compound & system & theory & remark & result \\
\hline
amorphous InGaZnO4 with 6.9 OH per nm² & surface Zn atom (bonded to 4 O; 2.6 Å below the adsorbate-free surface's top heavy atom) beside the adsorbed product of the step O-Si(OEt)3* + H2O → O-Si(OH)(OEt)2* + EtOH (earlier: Si(OEt)4 binds at O-H and loses OEt as EtOH), coverage 0.86 per nm² & HSE06 ΔSCF on r²SCAN+rVV10 geometries & its lab check passed, but had no case like this; one small patch, and a learned potential made the glass; the surface is metastable, as it has a lower form; its calibration, in a metal, may not carry over; the product may have lower forms & core-level Zn 2p3/2 binding energy (from the vacuum level of the adsorbate-free surface, calibrated to one measured line) 1026.07 eV \\
Si0.5Ge0.5(100) slab with one Si-bound OH and one Ge-bound H per dimer, alternating between the two sides of the row & Zn atom (in C2H5Zn; bonded to C, and to O and Ge of the surface) of reacted ZnEt2 (split into C2H5Zn (on Ge and O) and C2H5 (on Si)), coverage 0.82 per nm² & HSE06 ΔSCF on r²SCAN+rVV10 geometries & its lab check passed, but had no case like this; one random arrangement of the alloy; its calibration, in a metal, may not carry over; other products may be lower & core-level Zn 2p3/2 binding energy (from the vacuum level of the adsorbate-free surface, calibrated to one measured line) 1026.48 eV \\
hydroxylated wz-ZnO(0001) (5.6 μ-OH nm⁻²) & surface Zn atom (bonded to 3 O, and to P of the adsorbate; 1.4 Å below the adsorbate-free surface's top heavy atom) beside intact adsorbed PH3, coverage 0.92 per nm² & HSE06 ΔSCF on r²SCAN+rVV10 geometries & its lab check passed, but had no case like this; the slab has an unscreened polarization field; the slab's own field lowers the top's lines by roughly 0.2 eV against the substrate's; its calibration, in a metal, may not carry over; a bond of the surface opens & core-level Zn 2p3/2 binding energy (from the vacuum level of the adsorbate-free surface, calibrated to one measured line) 1024.56 eV \\
bare Cu(110) & Zn atom (in C2H5Zn; bonded to C, and to 5 Cu of the surface) of the adsorbed product of the step ZnEt2 → ZnEt* + Et*, coverage 0.93 per nm² & PBEsol ΔSCF on r²SCAN+rVV10 geometries & its lab check passed, but had no case like this; its calibration, in a metal, may not carry over; the product may have lower forms & core-level Zn 2p3/2 binding energy (from the Fermi level, calibrated to one measured line) 1021.06 eV \\
bare zinc-blende ZnS(110) & surface Zn atom (bonded to 2 S, and to 2 Cl of the adsorbate; 0.3 Å below the adsorbate-free surface's top heavy atom) beside reacted SiCl4 (split into Cl3Si (on S and Zn) and Cl (on Zn)), coverage 0.82 per nm² & r²SCAN ΔSCF on r²SCAN+rVV10 geometries & its lab check passed, but had no case like this; its calibration, in a metal, may not carry over; other products may be lower & core-level Zn 2p3/2 binding energy (from the vacuum level of the adsorbate-free surface, calibrated to one measured line) 1027.82 eV \\